Calculated properties

Calculations on the etch step (*Si)(*SiH)2SiCl + H2O(g) → (*Si)(*SiH)SiCl(OH) + *SiH2 (H2O breaking the Si-Si chain bond) on (110) surface of silicon with every outermost atom terminated by a single hydrogen atom (1.25 nm² supercell) with transition-state theory on r²SCAN+rVV10 (remark: this method missed its lab check on barriers) yield a log10 of the reaction rate per free site in s⁻¹ from the gas phase at 1 Torr and 25 °C of -33.4, a log10 of the reaction rate per free site in s⁻¹ from the gas phase at 1 Torr and 250 °C of -18.0, a log10 of the reaction rate per free site in s⁻¹ from the gas phase at 1 Torr and 600 °C of -9.7, a log₁₀ of the surface reaction rate constant k (s⁻¹) from the adsorbed state at 25 °C of -27.8 and a log₁₀ of the surface reaction rate constant k (s⁻¹) from the adsorbed state at 250 °C of -11.6.
With transition-state theory on ωB97M-V//r²SCAN+rVV10, we obtain for the etch step (*Si)2GeF2 + HF(g) → (*Si)GeF3 + *SiH (HF breaking the Ge-Si back bond; once the site has reacted with 1 HF) on Si₀.₅Ge₀.₅(100)-(2×1), with one H on each dimer atom (bonded neighbors of one Ge in the initial state: F (1.74 Å), F (1.76 Å), Si (2.39 Å), Si (2.39 Å), lateral cell area 1.22 nm²) (remark: r2SCAN+rVV10 missed its lab check on barriers; one random arrangement of the alloy) a log10 of the reaction rate per free site (s⁻¹) from the gas at 1 Torr and 25 °C of -25.6, a log10 of the reaction rate per free site (s⁻¹) from the gas at 1 Torr and 250 °C of -13.3, a log10 of the reaction rate per free site (s⁻¹) from the gas at 1 Torr and 600 °C of -6.7, a log10 k (k in s⁻¹) at 25 °C, starting from the adsorbed state of -22.4, a log10 k (k in s⁻¹) at 250 °C, starting from the adsorbed state of -7.4 and a log10 k (k in s⁻¹) at 600 °C, starting from the adsorbed state of 0.6.
With transition-state theory on HSE06-D3(BJ)//r²SCAN+rVV10, we obtain for the reaction O-MoCl2(OH)2* + H2O → O-MoCl(OH)3* + HCl (co-reactant's ligand exchange; following O-H* + MoCl5 → O-MoCl4* + HCl and then O-MoCl4* + H2O → O-MoCl3(OH)* + HCl and then O-MoCl3(OH)* + H2O → O-MoCl2(OH)2* + HCl; the grafted Mo is bonded to one O of the surface) on hydroxylated (101) surface of α-cristobalite SiO₂, 4.9 OH nm⁻², all single silanols (surface cell area 1.63 nm²) (remark: r2SCAN+rVV10 missed its lab check on barriers; a lower path may exist; other bonds change too; the products lie above the transition state) a log10 of the reaction rate per free site in s⁻¹ from the gas at 1 Torr and 100 °C of 1.4, a log10 of the reaction rate per free site in s⁻¹ from the gas at 1 Torr and 200 °C of 1.4, a log10 of the reaction rate per free site in s⁻¹ from the gas at 1 Torr and 300 °C of 1.4, a log10 of the reaction rate per free site in s⁻¹ from the gas at 1 Torr and 400 °C of 1.4, a log10 k (s⁻¹) for barrier crossing from the adsorbed state, 100 °C of 4.4 and a log10 k (s⁻¹) for barrier crossing from the adsorbed state, 200 °C of 6.1.
With transition-state theory on HSE06-D3(BJ)//r²SCAN+rVV10 with a ωB97M-V cluster correction, we obtain for the reaction Si3H8(g) → Si2H5* + SiH3* (dissociative adsorption) at two bonded surface atoms (bare Ge and bare Ge) on H/Ge(110) surface, H-covered everywhere but the reaction site (surface cell area 1.36 nm²) (remark: r2SCAN+rVV10 missed its lab check on barriers) a log10 of the reaction rate per free site in s⁻¹ from the gas at 1 Torr and 300 °C of -2.8, a log10 of the reaction rate per free site in s⁻¹ from the gas at 1 Torr and 400 °C of -2.4, a log10 of the reaction rate per free site in s⁻¹ from the gas at 1 Torr and 500 °C of -2.0, a log10 k (s⁻¹) for barrier crossing from the adsorbed state, 300 °C of 3.6, a log10 k (s⁻¹) for barrier crossing from the adsorbed state, 400 °C of 4.8 and a log10 k (s⁻¹) for barrier crossing from the adsorbed state, 500 °C of 5.7.